DFT results

With DFT (r2SCAN), we obtain for wurtzite ZnS with Ca on 16.7% of the cation sites (stress-free, one quasi-random Zn40Ca8S48 cell, single domain) (remark: not checked against measurements; uncertain, as one strain is very soft; functionals disagree widely) a piezoelectric coefficient d33 of 14.6 pm/V.
Calculations on Gd-substituted polar orthorhombic ZrO2 with Gd on 6.25% of cation sites and 1.56% of the O sites vacant to compensate it (one Zr30Gd2O63 quasi-random supercell as a single-domain (001) film, equibiaxial strain of -1%, Voigt axes set with 1 on the long axis and 3 on the polarization vector counted from the fluorite structure) with DFT (LDA) (remark: not checked against measurements; functionals disagree widely) yield a piezoelectric modulus d33,f of a laterally clamped film along the surface normal of 2.01 pm/V.
With RPBE, we obtain for a Ti interstitial defect (Ti_{i}) in Co1 Si2 (Fm-3m) (remark: not checked against measurements) a defect formation energy relative to the lowest-energy Ti site at the Co-rich limit where a native defect becomes spontaneous of 0.00 eV, a defect formation energy relative to the lowest-energy Ti site at the Si-rich limit where a native defect becomes spontaneous of 0.00 eV and a formation energy relative to the most stable Ti site, at the midpoint of the chemical potential range of 0.00 eV.
Calculations on the asymmetric 78.6° tilt grain boundary about [110], (0 0 1)/(-7 7 2) in fcc Cu with DFT (r2SCAN) (remark: not checked against measurements; a lower structure may exist; may depend on the cell's size) yield a specific grain boundary energy of 0.68 J/m^2.
With hybrid DFT (HSE06), we obtain for B on Si's site next to a vacancy of Si in zinc-blende SiGe (F-43m) (an ordered alloy, charge -1, spin 1, about Cs symmetry, nucleus: Si with 4 Ge at 2.40 to 2.41 Å, 6.19 Å from the atom with the most spin, mean of 2 alike) (remark: the isotropic part lacks core polarization) a ²⁹Si HFC Axx (principal value of smallest magnitude) of -4.07 MHz, a ²⁹Si A-tensor principal component of second-largest magnitude of -4.23 MHz and a largest-magnitude principal component of A(²⁹Si) of -7.51 MHz.
With ωB97M(2)//PBE0-D3(BJ), we obtain for the gas-phase reaction Ga(iPr-amd) → Ga + iPr-amd (iPr-amd: N,N'-diisopropylacetamidinato) (remark: not checked against measurements) a reaction enthalpy for bond cleavage at 298 K of 363.3 kJ/mol.
Calculations on near-interface V_Ga, fully strained (pseudomorphic) Al0.5Ga0.5N on GaN(0001) (GaN (000-1) N-face against Al0.5Ga0.5N, interface 2, 6.0 Å into Al0.5Ga0.5N, site bonded to 4 N) with hybrid DFT (HSE06) (remark: one site in one model; a metastable level; the defect moves or rebonds away from this site; a broken-symmetry spin state; this method missed its lab check; includes rebonding) yield a Franck–Condon (vertical) charge transition level, +2 → +1, above the GaN valence band edge of 2.67 eV, a reorganization energy in the final charge state, q = +2 → +1 of 2.51 eV and a ΔQ (+2/+1) of 10.6 amu^½ Å.
Calculations on Sb at the Ga position (Sb_{Ga}) in β-Ga2O3 (Wyckoff position 4i, 6-fold coordinated by O, average bond length 2.00 Å) with DFT (r2SCAN) (remark: this charge state isn't settled) yield a nearest-neighbour Sb–O distance, charge state +2 of 1.96 angstrom, an off-center displacement of Sb (charge state +2) of 0.03 angstrom, a nearest-neighbour Sb–O distance, charge state +1 of 2.07 angstrom, an off-center displacement of Sb (charge state +1) of 0.05 angstrom, a nearest-neighbour Sb–O distance, charge state 0 of 2.17 angstrom and an off-center displacement of Sb (charge state 0) of 0.15 angstrom.
With hybrid DFT (HSE06), we obtain for a P interstitial defect (P_{i}) in bixbyite Y2O3 (remark: a lower state may be missing; the host's gap may be too narrow; this method missed its lab check) a transition level ε(3+/+) measured from the VBM of 3.27 eV, a transition level ε(3+/+) measured down from the CBM of 2.39 eV, a transition level ε(+/-) measured from the VBM of 3.73 eV, a transition level ε(+/-) measured down from the CBM of 1.92 eV, a transition level ε(-/3-) measured from the VBM of 4.11 eV and a transition level ε(-/3-) measured down from the CBM of 1.54 eV.
With DFT (r2SCAN), we obtain for an O atom (bonded to 2 In and 1 Zn; 3.45 Å from the defect) at an O vacancy (charge +2; the missing O was bonded to 1 In, 1 Ga and 2 Zn; nearest metals Zn at 2.1 Å, Zn at 2.3 Å, In at 2.5 Å, Zn at 3.0 Å and Ga at 3.1 Å) in melt-quenched amorphous InGaZnO4 (quench rate 3 K/ps) (remark: not checked against measurements; a learned potential made the glass; includes a lasting rearrangement of the glass; without the cell's charged background, about 0.2 eV higher per unit of positive charge; with the core hole its sign may differ) an O 1s BE shift (initial state only) vs. mean O BE of the defect-free film of -0.52 eV and an initial-state O 1s core-level binding energy shift relative to the same atom in the defect-free structure of -0.10 eV.
Calculations on the band of the skeletal bend at CH2 bonded to C and N (one mode per cell) at the reacting site after the step Hf(NEtMe)4 → Hf(NEtMe)3* + NEtMe* on clean Si(100)-p(2×2) with buckled dimers (simulation cell of 1.2 nm²) with DFT (PBEsol) (remark: not checked against measurements; the product may have lower forms) yield an integrated IR absorption intensity per cell, polarised along the surface normal of 0.2 km/mol.
Calculations on Zn on Ga's site in CuAu-I ordered InGaAs2 (P-4m2) (In and Ga in alternate (001) planes (the real alloy is mostly random), charge -1, atom: As with 1 Ga at 2.44 Å, 1 Zn at 2.47 Å and 2 In at 2.60 Å, 2.5 Å from the defect) with HSE06 ΔSCF on r2SCAN geometries (remark: such values missed their lab check; one k-point can split like atoms by about 0.3 eV) yield an As 3d core-electron binding energy shift (ΔCEBE) relative to the pristine lattice of -0.48 eV.
With transition-state theory on ωB97M-V//r2SCAN+rVV10, we obtain for the reaction C6H6N* + H2O → aniline + OH* at a full inhibitor layer of aniline (bound by aniline + OH* → C6H6N* + H2O; 3.9 per nm²) on amorphous Ta2O5 with 4.7 OH/nm² (supercell area 1.27 nm², p_gas = 10 Pa) (remark: r2SCAN+rVV10 missed its lab check on layers' densities and losses; one patch of a glass that a learned potential made; the slab has a lower form) an Arrhenius activation energy of the reaction from the adsorbed state at 250 °C of 0.52 eV, a log10 k_fwd (k_fwd in s⁻¹, adsorbed reactant) at 250 °C of 7.3, a lg(k_rev/s⁻¹), T = 250 °C of 2.8, a −kB d ln k_des/d(1/T) of the gaseous product at 250 °C of 1.44 eV, a log10 of the rate coefficient for desorption of the gaseous product in s⁻¹ at 250 °C of 4.3 and a log10 of the reaction probability per surface collision at 250 °C of -1.6.
Calculations on Ca-substituted polar orthorhombic Hf0.5Zr0.5O2 with Ca on 3.12% of cation sites and 1.56% of the O sites vacant to compensate it ((001) film, -2% biaxial strain, Zr16Hf15CaO63 SQS cell, homogeneous polarization switching with polar and spacer layers interchanged) with DFT (r2SCAN) (remark: not checked against measurements) yield a ferroelectric switching barrier of 59.2 meV per formula unit, an energy of the switched state relative to the initial state, with the dopant sites unchanged of 22.8 meV per formula unit and a c-axis spontaneous polarization, half the polarization change on switching of 53.8 μC cm⁻².
With TASK, we obtain for V_O with NH added, near the amorphous Al2O3/amorphous InGaZnO4 interface (distance from interface 2 into the amorphous Al2O3: 0.4 Å) (remark: one site in one model; a metastable level in HSE06; the passivant doesn't stay bonded at the defect; includes a wider rearrangement of the stack; an unsure charge correction; the same calculation in HSE06 missed its lab check) a trap energy ET − EV for the +3/+2 transition, with respect to the a-InGaZnO4 valence band of 1.45 eV.
Calculations on the band of the symmetric N-H stretch of weakly hydrogen-bonded NH2 bonded to Ga (6 modes per cell) on (0001) surface of GaN with three quarters of the outermost gallium atoms bonded to NH2 and the remainder to NH3 (simulation cell of 1.0 nm²) with rev-vdW-DF2 (remark: not checked against measurements; the slab has an unscreened polarization field) yield an integrated IR absorption intensity per cell, polarised along the surface normal of 0.5 km/mol.
Calculations on paired tungsten and sulfur vacancies on adjacent sites in freestanding monolayer 2H-WS2 with hybrid DFT (HSE06) (remark: not checked against measurements) yield an association energy for neutral defects (> 0 is attractive) of 2.14 eV.
Calculations on wurtzite-type AlN with boron substituted on 16.7% of the cation sites ((0001) film, 0% epitaxial strain, one Al40B8N48 SQS supercell, single-domain state) with DFT (PBEsol) (remark: not checked against measurements) yield a C11 of 411 GPa, a C12 of 144 GPa, a C13 of 118 GPa, a C33 of 380 GPa and a C44 of 123 GPa.
Calculations on gaseous MoO2Cl⁻ (triplet, anion of: chlorodioxomolybdenum) with ωB97X-D3(BJ) (remark: a ground state's spin is unsure) yield a zero point energy (ZPE) of 0.173 eV.
Calculations on a free-standing (100) slab of monoclinic (P21/c) HfO2 with 6 cation layers (after adsorption of 4 H2O per 27 Å² on each of the two surfaces) with HSE06 on r2SCAN+rVV10 geometries (remark: not checked against measurements; some molecules are loosely bound and turn easily; sensitive to the arrangement of H) yield a size of the vacuum-level shift from one face to the other of 0.01 eV and an ionization energy shift with respect to the bare film (referenced to the bulk band edge, average of both faces) of -0.14 eV.
With PBE0-D3(BJ) on r2SCAN+rVV10 geometries, we obtain for the reaction Al-O + H2O → Al-OH + H-O of one molecule with one Al-O bond in glassy Al2O3 (one bond chosen as representative, 1.79 Å long, coordination 4 O at the attacked Al and 3 Al at the leaving O, angles to the bond at that O 125° and 134°) (remark: barely checked against measurements; a learned potential made the glass; other bonds change too; probably about 0.2 eV too low, to judge by coupled cluster on molecules; the search is unsure in glasses with a metal; includes the molecule's move from another atom, where it may react more easily; the attacked bond doesn't fully break) an energy barrier relative to the most stable pre-reaction complex at the bond of 2.02 eV.
Calculations on an O atom (bonded to 3 In; to 3 In and 1 Zn without the defect; 3.09 Å from the defect) at interstitial H (charge -1; as H on metal; nearest metals Zn at 1.7 Å, In at 1.9 Å, In at 2.9 Å, Zn at 3.1 Å and In at 3.5 Å) in amorphous In-Ga-Zn-O (In:Ga:Zn = 5:1:3) with HSE06 on r2SCAN geometries (remark: such values missed their lab check; a learned potential made the glass; usually not the lowest form at this charge; includes a lasting rearrangement of the glass) yield a ¹⁷O C_Q of 4.12 MHz.
With CCSD(T)//ωB97X-D3(BJ), we obtain for the gas-phase dissociative ionization e⁻ + SiH3Br → SiH3⁺ + Br + 2 e⁻ (remark: not checked against measurements) an Eth (thermochemical, 0 K) of 11.97 eV.
With PBEsol on rescaled r2SCAN geometries (VASP), we obtain for La_Al at the (111) CTB in Al (Fm-3m) (referenced to the corresponding site in the bulk crystal) (remark: not checked against measurements; the reference site may not be converged) an E_seg (hexagonal stacking, 0.0 Å from the fault midplane) of -0.152 eV and a relative energy of the site with local cubic stacking at a distance of 2.3 Å from the middle of the fault of -0.156 eV.
With ωB97X-D3(BJ), we obtain for the gas-phase ligand-exchange reaction TiCl4 + AlI3 → TiCl3I + AlClI2 an internuclear separation of the reacting Ti–Cl bond in the first reactant of 2.16 angstrom, a Mayer's bond order for the reacting titanium-chlorine bond in the first-listed reactant of 1.20, a Hirshfeld stockholder charge of the first reactant's titanium atom of 0.42 e, a second reactant's reacting Al–I bond length of 2.43 angstrom, a second-reactant Mayer bond order for the Al–I bond that undergoes reaction of 1.29 and an Al Hirshfeld charge (reactant 2) of 0.35 e.
Calculations on t-phase HfO2 (space group P42/nmc) with 9.38 cation% Sc and 9.38 cation% P (stress-free, Hf26Sc3P3O64 SQS supercell, one configuration) with hybrid DFT (HSE06) (remark: the same calculation in r2SCAN+rVV10 missed its lab check; the tetragonal cell is distorted, and is tetragonal only on average; the cell is held, and may deform if free) yield an average clamped static dielectric constant of 32.1, a lowest principal clamped static permittivity ε^S of 22.6, a middle eigenvalue of the static dielectric tensor at fixed strain of 32.6 and a largest eigenvalue of the static dielectric tensor at fixed strain of 40.9.
Calculations on S at the N position (S_{N}) in sinoite (Si2ON2) (at the chemical-potential limit giving the lowest formation energy, Δμ(S) = -1.14 eV, Δμ(N) = -2.3 eV (elemental references)) with r2SCAN with HSE06 band edges (remark: not converged with the cell's size; not checked against measurements) yield a formation energy at the VBM for charge state +1 of -0.69 eV, a formation energy at the VBM for charge state 0 of 4.42 eV, a formation energy at the VBM for charge state -1 of 8.62 eV, a formation energy at the VBM for charge state -2 of 14.21 eV and an E_form (EF at midgap) of 2.61 eV.
With hybrid DFT (HSE06), we obtain for interstitial H near the interface of amorphous Al2O3 on amorphous In3GaZn2O8 (2.3 Å into the amorphous Al2O3 from interface 1, bonded to 1 O at charge +1, bonded to 1 Ga + 1 In at charge -1) (remark: one site in one model; one charge is only metastable; its depth differs with its charge; this method missed its lab check) a trap energy ET − EV for the +1/-1 transition, with respect to the a-In3GaZn2O8 valence band of 3.29 eV, a conduction band minimum of amorphous In3GaZn2O8 minus the (+1/-1) charge transition level of -1.02 eV, a trap energy ET − EV for the +1/-1 transition, with respect to the a-Al2O3 valence band of 3.23 eV and a conduction band minimum of amorphous Al2O3 minus the (+1/-1) charge transition level of 2.21 eV.
With r2SCAN+rVV10, we obtain for an orthorhombic (Pca2_1) Hf0.5Zr0.5O2(001) ferroelectric capacitor with O-terminated IrO2(100) electrodes at zero bias (8 cation planes thick, ordered alloy, rutile IrO2 strained to fit the film, abrupt single-domain model, polarization counted from cubic fluorite) (remark: not checked against measurements) a minimum principal strain of the electrode matched to the film (tensile positive) of -4.7 % and a maximum in-plane principal strain applied to the electrode to match the film (positive for tension) of -2.9 %.
With HSE06 ΔSCF on r2SCAN+rVV10 geometries, we obtain for a B atom (bonded to 3 F, and to O of the surface) of intact adsorbed BF3 on α-quartz SiO2(0001) with 9.7 geminal silanols per nm² (coverage 0.70 per nm²) (remark: not checked against measurements) a ΔEB(B 1s) relative to B bound to 3 F in BF3(g) of -2.65 eV.
Calculations on t-HfO2 (space group P42/nmc) with uncompensated vacancies on 1.56% of the O sublattice (epitaxially constrained to the polar phase's +2% biaxially strained (111) plane, in its own most stable orientation, Hf32O63 cell) with r2SCAN+rVV10 (remark: this method missed its lab check; the tetragonal cell is distorted, and is tetragonal only on average) yield a ΔE vs. polar Pca21 film of 49.9 meV per formula unit.
Calculations on the dissociation of an isolated MoO2Cl2(OH2) molecule into MoO2Cl(OH2) and Cl⁻ upon capture of a free electron with PBE0-D3(BJ)//ωB97X-D3(BJ) (remark: not checked against measurements) yield an Eth (thermochemical, 0 K) of 0.01 eV.